Task: estimate the r2SCAN+U result for BaPb2F6 (I4/mmm) (metal: La).
Answer: reduction limit against La 2.21 V and capacity for La of the first step of reduction 91 mAh/g